{"formula": "Li2AgCd(110)", "sg": "No. 216", "case": "11.4 Å film", "xc": "PBEsol", "mean distance to the nearest neighbour [Å]": 2.735, "distance between the film's outermost nuclei [Å]": 9.193, "shortest distance between two atoms [Å]": 2.687}
{"formula": "Al4PAs2Sb", "sg": "Cm", "case": "(010) surface, 10.2 Å film", "xc": "PBEsol", "mean distance to the nearest neighbour [Å]": 2.425, "distance between the film's outermost nuclei [Å]": 9.096, "shortest distance between two atoms [Å]": 2.323}
{"formula": "Sn2GePb(11-20)", "sg": "No. 156", "case": "6.9 Å film", "xc": "PBE", "mean distance to the nearest neighbour [Å]": 2.910, "distance between the film's outermost nuclei [Å]": 5.059, "shortest distance between two atoms [Å]": 2.774}
{"formula": "Ga3Al2Sb5", "case": "(11-20) film, about 9 Å thick ({110} on the underlying cubic axes), with As for the outermost Sb", "xc": "PBE", "mean distance to the nearest neighbour [Å]": 2.555, "height between the outermost atoms [Å]": 6.667, "distance from a replaced site to the nearest atom of the rest of the film [Å]": 2.478}
{"formula": "MnFeNi2(100)", "sg": "No. 119", "case": "7.1 Å film", "xc": "PBE", "mean distance to the nearest neighbour [Å]": 2.458, "distance between the film's outermost nuclei [Å]": 5.578, "shortest distance between two atoms [Å]": 2.418}
{"formula": "ordered In0.8Al0.2As(100)", "sg": "No. 119", "case": "4.3 Å film", "xc": "PBEsol", "mean distance to the nearest neighbour [Å]": 2.541, "distance between the film's outermost nuclei [Å]": 2.941, "shortest distance between two atoms [Å]": 2.401}
{"formula": "ordered PbS0.6Te0.4(11-20)", "sg": "No. 166", "case": "4.3 Å film", "xc": "PBEsol", "mean distance to the nearest neighbour [Å]": 2.789, "distance between the film's outermost nuclei [Å]": 2.510, "shortest distance between two atoms [Å]": 2.686}
{"formula": "HfWN2", "sg": "P-6m2", "case": "(11-20) surface, 5.9 Å film", "xc": "PBE", "mean distance to the nearest neighbour [Å]": 2.098, "distance between the film's outermost nuclei [Å]": 4.535, "shortest distance between two atoms [Å]": 2.013}